DFT results

Task: estimate the GGA-PBE result for a (100) thin film of Ge4 Mn1 Nb1 (approximately 8 Å in thickness, {001}-oriented in the parent tetragonal frame, tin in place of the outermost germanium).
Answer: near-Fermi-level density of states (DOS, window half-width ≈ 0.2 eV) 0.668 states/eV per atom, near-EF spin polarization -10.03 % and max. atomic spin moment ms 2.398 μ_B

Task: estimate the rev-vdW-DF2 result for a neutral Fe interstitial in Fe1 I2 (P-3m1) (24 atoms/cell).
Answer: maximum atomic displacement in the host lattice 2.417 angstrom

Q: What does HSE06@PBE give for the (11-20) surface of InGaAl2N4 (P3m1) (8.1 Å film)?
A: The ionisation energy is 6.2 eV.

Task: estimate the WC result for Bi1 O6 Sc2 Ti1 (R3) (remark: doubtful: it includes the strain energy of another functional's geometry).
Answer: ΔEf -2.8 eV per atom

Q: What does PBE+D3(BJ) give for GaAlO3 (R3c) (remark: doubtful: it includes the strain energy of another functional's geometry)?
A: The ΔEf is -2.5 eV per atom.

Task: estimate the MACE-MPA-0+D3(BJ) (machine-learned potential) result for Al1 Ga2 Li3 O6 (C2/m) (remark: without LO-TO splitting).
Answer: highest phonon wavenumber at q = 0 (without LO–TO splitting) 614 1/cm

Q: What does HSE06@PBE give for the (11-20) surface of SiGe (R3m) (9.9 Å film, hydrogen-capped)?
A: The computed minimum vertical band gap is 1.583 eV.

Q: What does r²SCAN+rVV10 give for the (110) surface of rock-salt CsCl (Fm-3m) (12.2 Å film)?
A: The conduction band minimum below the vacuum level is 0.9 eV.

Task: estimate the MACE-MPA-0 (machine-learned potential) result for Co1 Ni4 Si5 (Cmmm).
Answer: volume per atom 11 Å³ per atom

Q: What does GGA-PBE give for a freestanding sheet of Br1 Cl1 Hf2 N2 (R3m) (thickness 1 layer) (remark: doubtful)?
A: The ionisation energy is 6.4 eV.

Task: estimate the PBE+D3(BJ) result for a freestanding sheet of Nb1 S2 Se2 Ta1 (C2/m) (thickness 1 layer).
Answer: ΔEf -0.9 eV per atom

Q: What does PBE+D3(BJ) give for Al1 Ga1 In2 O6 (Cm) (remark: doubtful: it includes the strain energy of another functional's geometry)?
A: The formation energy referenced to the Cm phases of InGaO3 and InAlO3 is -6.200 meV/atom.

Q: What does PET-OMAD-S+D3(BJ) (machine-learned potential) give for Mg4 N8 Si1 Sn3 (P3m1)?
A: The K0 is 134 GPa.

Task: estimate the GGA-PBE result for the (001) surface of WGe (P213) (5.0 Å film).
Answer: surface energy σ 1.4 J/m²

Q: What does r²SCAN give for AlB2-type YB2?
A: The near-Fermi-level density of states (DOS, window half-width ≈ 0.2 eV) is 0.283 states/eV per atom and the average vF is 6.582 10⁵ m/s.

Q: What does GGA-PBE give for a Cd substitutional on Sc in Cu2 Ga1 O4 Sc1 (P-3m1) (1/4 substitution)?
A: The lattice constant a is 3.155 angstrom, the c-axis length is 11.60 angstrom, the average bond length at the dopant site (6 nearest neighbors) is 2.260 angstrom and the relative change in volume per atom is 1.603 %.